Computed values

Formula; System; Method; Remark; Result
SiCl3 on Si-terminated Mo3Si(110) with 11.8 O atoms per nm² preadsorbed; A = 1.35 nm²; rev-vdW-DF2; "the surface itself rearranges; the layer has a lower arrangement that the search missed"; "shortest Si-Si bond length at the adsorbate/surface interface 2.41 Å; maximum Cl-Si bond length within the adsorbate 2.07 Å"
SiH3SiHSiH3 on Si-terminated NbSi2(10-12) with 9.1 Cl atoms per nm² preadsorbed; A = 1.53 nm²; rev-vdW-DF2; "the surface itself rearranges; the layer rearranges into a higher form than its reference, and a lower one may exist; the layer has a lower arrangement that the search missed; the search may have missed a lower arrangement of the layer; may include a further rebuilding of the surface"; "shortest Si-Si bond length at the adsorbate/surface interface 2.39 Å; maximum Si-H bond length within the adsorbate 1.50 Å; r_max(Si–Si), adsorbate-internal bonds 2.36 Å"
SiH3SiH2 adsorbed on the Cl-precovered (6.9 nm⁻²), Ni/Si-terminated NiSi(111) surface; A = 1.16 nm²; rev-vdW-DF2; -; "shortest Si-Si bond length at the adsorbate/surface interface 2.35 Å; shortest Si–Ni bond length between adsorbate and surface 2.41 Å; shortest H–Ni bond length between adsorbate and surface 1.62 Å; maximum Si-H bond length within the adsorbate 1.61 Å; Si–Si bond distance in the adsorbate 2.35 Å"
SiH2I adsorbed on Si-terminated PtSi(011) (axes b < a < c) precovered with 4.4 PF3 per nm²; 1.58 nm² cell; rev-vdW-DF2; "the surface itself rearranges; the layer rearranges into a higher form than its reference, and a lower one may exist; an adsorbed state may be short-lived; the layer has a lower arrangement that the search missed; the search may have missed a lower arrangement of the layer"; "shortest Si-Si bond length at the adsorbate/surface interface 2.35 Å; maximum Si-H bond length within the adsorbate 1.49 Å; Si–I bond length in the adsorbate 2.48 Å"
SiBr2CH3 adsorbed on Si-terminated hexagonal MoSi2(10-11); -; rev-vdW-DF2; some starts fell apart, so it may be short-lived; "shortest Si-Si bond length at the adsorbate/surface interface 2.37 Å; C–H bond length in the adsorbate 1.10 Å; C–Si bond length in the adsorbate 1.86 Å; maximum Si-Br bond length within the adsorbate 2.26 Å"
SiH2I on Si-terminated NiSi2(111) with a preadsorbed PF3 density of 1.7 × 10¹⁴ cm⁻²; A = 1.15 nm²; rev-vdW-DF2; an adsorbed state may be short-lived; "shortest Si-Si bond length at the adsorbate/surface interface 2.33 Å; Si–H bond length in the adsorbate 1.50 Å; Si–I bond length in the adsorbate 2.50 Å"